crystal  space group  case  theory  remark  result
a bilayer of WSSe (S-W-Se from the bottom) on WSSe (Se-W-S from the bottom) in AbA BcB stacking  -  sites lettered from the bottom, anions in capitals, doped by two symmetric gates, carriers at 300 K, atoms held fixed  DFT-LDA  not checked against measurements  layer-resolved hole fraction (layer 1 from the bottom, nh = 3×10¹³ cm⁻²) 0.47; layer-resolved hole fraction (layer 2 from the bottom, nh = 3×10¹³ cm⁻²) 0.53; layer-resolved hole fraction (layer 1 from the bottom, nh = 1×10¹³ cm⁻²) 0.47; layer-resolved hole fraction (layer 2 from the bottom, nh = 1×10¹³ cm⁻²) 0.53; layer-resolved hole fraction (layer 1 from the bottom, nh = 0.3×10¹³ cm⁻²) 0.47; layer-resolved hole fraction (layer 2 from the bottom, nh = 0.3×10¹³ cm⁻²) 0.53
isolated system of one neutral selenium atom and one neutral bromine atom  -  zero of energy at infinitely separated atoms, lowest electronic state obtained  scalar-relativistic MP2  not checked against measurements  interatomic potential at 1.2 Å 61.68 eV; interatomic potential at 1.3 Å 39.66 eV; interatomic potential at 1.4 Å 24.77 eV; interatomic potential at 1.5 Å 14.78 eV; interatomic potential at 1.6 Å 8.162 eV; interatomic potential at 1.8 Å 1.078 eV
glassy InGaZnO4  -  O atom (bonded to 1 In, 2 Ga and 1 Zn; 3.43 Å from the defect) at interstitial H (charge +1; as a hydroxyl; nearest metals Ga at 2.4 Å, Zn at 2.4 Å, Zn at 2.5 Å, Zn at 2.8 Å and Ga at 2.9 Å)  HSE06 on r2SCAN geometries  such values missed their lab check; a learned potential made the glass  nuclear quadrupole coupling constant C_Q of ¹⁷O -2.63 MHz
V_O + H near the interface of a-HfO2 on a-InGa3Zn2O8  -  0.7 Å deep in a-InGa3Zn2O8, measured from interface 2  HSE06 hybrid DFT  one site in one model; a lower structure may be missing; the passivant doesn't stay bonded at the defect; a nearby site is lower; a lower state of another sort isn't counted; includes a wider rearrangement of the stack; its depth differs with its charge; not checked against measurements  hydrogen binding energy (positive when bound, relative to the free atom) for EF at the top of the valence band of amorphous InGa3Zn2O8 5.17 eV; H binding energy with EF at midgap of a-InGa3Zn2O8 (free-atom reference, positive = bound) 3.74 eV; energy gain on capture of a free H atom (positive if bound), Fermi level at the a-InGa3Zn2O8 conduction band minimum 2.31 eV
wurtzite-structure GaN with 50% of its cation sites occupied by Sc  -  no applied stress, one quasirandom Ga24Sc24N48 supercell, single-domain homogeneous reversal by way of the h-BN-type structure  r2SCAN+rVV10  this method missed its lab check; real films switch at far lower fields  Ec,int from the path's maximum slope, forward direction 8.5 MV/cm; intrinsic coercive field for backward switching, from the steepest slope of the energy path 8.3 MV/cm
reaction Ru(C2H5)Cp(CO)2* → RuCp(CO)2* + C2H5* on Ru(0001) precovered with 10.1 O per nm²  -  in-plane cell area 1.59 nm²  harmonic transition-state theory on rev-vdW-DF2  this method missed its lab check on clean surfaces' barriers; any barrier to entering the layer is left out; may be too fast, as any rise to the separated fragments isn't counted  log10(sr) at 300 °C, with sr the reactive sticking coefficient without blocking by the layer -3.6
amorphous 3:1:1 indium-gallium-zinc oxide  -  In atom (bonded to 6 O; 2.73 Å from the defect) at interstitial H (charge -1; as a hydroxyl; nearest metals In at 2.5 Å, Zn at 2.7 Å, In at 2.7 Å, In at 2.8 Å and In at 3.1 Å)  r2SCAN meta-GGA  not checked against measurements; a learned potential made the glass; it may ionize in a larger cell; metals trap two of the electrons, and in HSE06 such forms are almost never as stable as charge +1; includes a lasting rearrangement of the glass; without the cell's charged background, about 0.2 eV higher per unit of positive charge; with the core hole its sign may differ  In 1s binding energy shift in the initial-state approximation, relative to the In mean in the pristine film 0.06 eV; initial-state In 1s core-level binding energy shift relative to the same atom in the defect-free structure -0.10 eV
Be-doped rock-salt MgO (1 Be replacing Mg in 16 formula units)  -  (001) epilayer, biaxial strain +2%, SG Cm  DD-PBE0 on r2SCAN+rVV10 geometries  not checked against measurements  computed electronic band gap 7.6 eV
indium diffusion in bulk face-centered cubic copper  -  -  RPBE  the same calculation in r2SCAN missed its lab check  energy of substitutional In above the most favourable In configuration there 0.00 eV; relative energy of the substitutional In–vacancy pair on Cu sites, referenced to the most stable In state there 0.75 eV
isolated system of one neutral antimony atom and one neutral iridium atom  -  energies in the center-of-mass system, classical scattering by the repulsive branch of the lowest state identified  scalar-relativistic CCSD(T)  not checked against measurements  MTCS at 100 eV 5.69 Å²; MTCS at 300 eV 3.77 Å²
Si(100)-(2×1), with one H on each dimer atom  -  reaction Si-H* + SiCl4 → Si-SiCl3* + HCl (ligand exchange on a hydrogen-ended surface), 1.18 nm² cell  ωB97M-V//r2SCAN+rVV10 with a CCSD(T) cluster correction  not checked against measurements  energy barrier measured from the adsorbed state 2.24 eV; transition-state energy relative to the separated reactants 1.86 eV; activation energy of the reverse reaction starting from the adsorbed products 1.66 eV; ΔE‡_overall, largest rise from any state to a subsequent one, desorption step included 2.24 eV
SiO2(101) surface in the α-cristobalite phase with a silanol number of 4.9 OH/nm² (single silanols)  -  etch step (*O)3Zr(OH) + HCl(g) → (*O)3ZrCl + H2O(g) (HCl replacing OH; Zr in place of the reacting Si atom), simulation cell of 1.63 nm²  r2SCAN+rVV10  the saddle covers only a later part of the step; the saddle may be that of another motion  zero-point correction to the activation barrier (from the start of the path) -0.03 eV; zero-point vibrational energy (ZPVE) contribution to the transition state energy relative to isolated reactants 0.15 eV
initially clean monoclinic ZrO2(-111) with 6.8 HF per nm² adsorbed  -  surface area of 1.33 nm² per cell  r2SCAN+rVV10  a rebuilt layer, which a real surface needn't reach  initial-state mean Bader charge of the surface oxygen atoms that go on to bond 1 added H -1.36 e; ⟨q_Bader⟩ after modification, surface O coordinated by 1 added H -1.32 e; dbb(O–Zr), mean over intact back bonds, before modification, surface O bonded to 1 added H 2.212 Å; post-modification average O–Zr back-bond distance (unbroken bonds) at surface O sites with 1 added H 2.288 Å
gaseous nHexNH2⁺  -  doublet, cation of: hexylamine  ωB97X-D3(BJ)  -  shortest bond distance r(C–H) 1.099 Å; longest bonded C–H distance 1.104 Å; minimum C-C bond length 1.527 Å; bond length r_max(C–C) 1.608 Å; length of the C–N bond 1.398 Å; length of the N–H bond 1.019 Å
thermal ALD of Rh on Rh(111) from Rh(hfac)(CO)2, then H2O  -  doses: 10 Pa for 2 s then 100 Pa for 10 s, with 5 s purges, hfac: hexafluoroacetylacetonate  a mean-field microkinetic model on rev-vdW-DF2 (worse than guessing on published processes)  this model missed its lab check; the model has no sink for the precursor's carbon, so any that stays limits growth; no sign that the precursor is stable; rests on which adsorbates are assumed to crowd each other; the precursor may go on decomposing, so the real window may end far lower; the film may be impure  upper edge of the ALD window within the scanned range of 50 to 400 °C 400 °C
aqueous conversion of [In(HO2)2(H2O)5]⁺ (capped octahedral, singlet, ligand bound by 2 O, protonated at O ×2) to [In(HO2)(H2O2)(OH)(H2O)3]⁺ (octahedral, singlet, ligand bound by 1 O and 1 OH, protonated at O ×2 and coordinated O)  -  balanced by liquid water; ligand, in any protonation state: peroxide  r2SCAN-D4/SMD//B3LYP-D4 with no outer waters  not checked against measurements  standard ΔG at 25 °C -8.3 kJ/mol
CH3C(CH2)CH3 adsorbed on Al/Rh-terminated RhAl(110)  -  -  rev-vdW-DF2  this method missed its lab check  adsorbate binding energy (negative = attractive) -0.93 eV; formation energy relative to CH4(g) and H2(g) 2.37 eV
amorphous Si3N4 with 4.3×10¹⁴ cm⁻² NH2 and 4.3×10¹⁴ cm⁻² NH  -  reaction [C2F3O2]* + HfCp(NMe2)3 → NMe2* + [C2F3O2]Hf(C5H5)(NMe2)2 (HfCp(NMe2)3 = (cyclopentadienyl)tris(dimethylamido)hafnium) at a full inhibitor layer of CF3COOH (bound by CF3COOH + NH2* → C2O2F3* + NH3; 3.4 per nm²), less one molecule per cell,, A = 1.16 nm² per cell  optB88-vdW//r2SCAN+rVV10  not checked against measurements; a higher saddle may lie on the way; an unconfirmed saddle; its edge-sharing tetrahedra may be unusually reactive; one patch of a glass that a learned potential made; the slab has a lower form  transition-state energy relative to the separated reactants 1.99 eV; reaction barrier from the adsorbed state 3.30 eV
cubic diamond (carbon)  -  point defect Rh_{C}  r2SCAN with HSE06 band edges  -  highest stable charge state 1 e; lowest stable charge state -1 e
gaseous MgCp(SMe)  -  name: (cyclopentadienyl)(methanethiolato)magnesium  ωB97M-V//ωB97X-D3(BJ)  -  magnesium 3s content of the orbital containing the added electron in the relaxed negative ion 58 %; sulfur 3p content of the orbital containing the added electron in the relaxed negative ion 9 %; fraction of the relaxed anion's excess-electron orbital outside the occupied free-atom shells 26 %; root-mean-square (RMS) radius of the orbital occupied by the extra electron in the geometry-optimized anion 2.7 Å
interstitially incorporated N2 molecule in amorphous-phase In2O3  -  site next to a void, relaxing at q = 0 to an N2 molecule with no N–metal bonds, Fermi level at the CBM, referenced to gas-phase N2  r2SCAN meta-GGA  a learned potential made the glass; not checked against measurements; without dispersion; one site in one model  E_form, charge state 0 1.12 eV
monoclinic hafnium(IV) oxide  P21/c, No. 14  point defect S_{O}, O site with Hf coordination number 3 and average bond distance 2.08 Å, supercell moment 1 μB for charge +3, 0 μB for charge +2  DD-r2SCAN  it has rearranged away from the named sites; one charge is never the lowest (negative U); the host also self-traps holes; such values missed their lab check  classical (Franck-Condon) emission energy for radiative hole capture at charge +2 0.08 eV; vertical photoionisation energy for hole release from charge state +3 2.92 eV
iridium  Fm-3m, No. 225  Na diffusion by exchange with a vacancy, replacing iridium, with an iridium-site vacancy as its partner  r2SCAN meta-GGA  -  Bader charge on Na in the most stable configuration 0.77 e; Na magnetic moment in the lowest-energy configuration 0.0 μB; relaxation volume in the lowest-energy state -3.0 Å3; shortest Na–Ir interatomic distance in the most stable configuration 2.68 Å
amorphous In-Ga-Zn oxide (In:Ga:Zn = 1:1:2)  -  O atom (bonded to 2 In and 1 Zn; to 2 In and 2 Zn without the defect; 2.21 Å from the defect) at an O vacancy (charge +2; the missing O was bonded to 1 In and 3 Zn; nearest metals In at 2.1 Å, Zn at 2.3 Å, Zn at 2.5 Å, Zn at 2.8 Å and Ga at 3.4 Å)  r2SCAN meta-GGA  not checked against measurements; a learned potential made the glass; without the cell's charged background, about 0.2 eV higher per unit of positive charge; with the core hole its sign may differ  O 1s binding energy shift in the initial-state approximation, relative to the O mean in the pristine film -0.07 eV; initial-state O 1s core-level binding energy shift relative to the same atom in the defect-free structure 0.11 eV
P2 on Si-terminated RhSi(011) (MnP prototype, axes b < a < c)  -  -  rev-vdW-DF2  -  Bader net charge Q_ads -0.65 e; work function change upon adsorption at one adsorbate per 1.58 nm² 0.07 eV; largest harmonic frequency of the adsorbed species 366 cm-1
Ni(EtCp)2 adsorbed on Ni-terminated δ-Ni2Si(100) (axes b < a < c)  -  -  RPBE//rev-vdW-DF2  the same calculation in rev-vdW-DF2 missed its lab check  adsorbate binding energy (negative = attractive) -0.35 eV; formation energy (reference species: Ni(s), CH4(g), H2(g)) 16.66 eV
NH2⁻ + MoCl2 fragmentation channel of gas-phase MoCl2(NH2)⁻  -  -  ωB97M-V//ωB97X-D3(BJ)  not checked against measurements  dissociation energy at 0 K 4.52 eV
strontium titanium trioxide  Pm-3m, No. 221  cubic perovskite structure, in tension along [111], other stresses relaxed  r2SCAN meta-GGA  in r2SCAN the structure is unstable, or nearly so, even before it's strained; run without spin, though a magnetic state lies lower at the highest stress  strain perpendicular to both the pulling direction and [1-10] at 45% axial extension -5.3 %; strain perpendicular to both the pulling direction and [1-10] at 47.5% axial extension -5.4 %; strain perpendicular to both the pulling direction and [1-10] at 50% axial extension -5.6 %; strain perpendicular to both the pulling direction and [1-10] at 52.5% axial extension -5.8 %; strain perpendicular to both the pulling direction and [1-10] at 55% axial extension -6.0 %
clean NiAl(110) surface  -  C atom (bonded to 3 H and C; 4.0 Å above the adsorbate-free surface's top heavy atom) of intact adsorbed iPrOH, areal coverage of 1.08 per square nanometer  RPBE ΔSCF on r2SCAN+rVV10 geometries  not checked against measurements; the hole is probably overscreened in this small cell; a charge-transfer final state, so the main line may lie higher  core-level C 1s binding-energy shift (relative to C bonded to 3 H and C in gaseous iPrOH, after adding the adsorbate-free surface's work function) 0.08 eV
tin-doped monoclinic HfO2, S.G. P21/c, 3.12% cation-site doping, 3.12% of O sites vacant and uncompensated  -  zero stress, one Hf31SnO62 special quasirandom structure (SQS)  r2SCAN+rVV10  -  ρ 10.061 g cm⁻³; effective polar-mode frequency 345 cm-1
Mo(110), with half a layer of O in threefold hollows (2×1)  -  surface Mo atom (bonded to 2 O and 10 Mo, and to O of the adsorbate; 1.1 Å below the adsorbate-free surface's top heavy atom) beside intact adsorbed Hf(OMe)4, coverage 0.89 per nm²  r2SCAN ΔSCF on r2SCAN+rVV10 geometries  its lab check passed, but had no case like this  EB(Mo 3d5/2) (EF = 0, calibrated to one experimental line) 228.31 eV; Mo 3d5/2 CLS relative to the substrate component 0.42 eV; initial-state contribution to the substrate-referenced molybdenum 3d5/2 binding-energy shift 0.45 eV; Mo 3d5/2 final-state shift vs. the substrate line -0.03 eV
Pca2₁ ZrO2 with 6.25% Ga on cation sites, compensated by vacancies on 1.56% of O sites  -  film orientation (001), -3% biaxial strain, Zr30Ga2O63 simulation cell, one quasi-random structure  DFT-LDA  not checked against measurements  average clamped static dielectric constant 26.6; κ along the surface normal of the film (static, fixed strain) 35.1; ⟨ε∞⟩ 5.45; low-frequency dielectric constant along [100], the long axis, at constant strain 19.8; κ along b (static, fixed strain) 24.8; static dielectric tensor component ε33 at fixed strain, with 3 along the polar axis c 35.1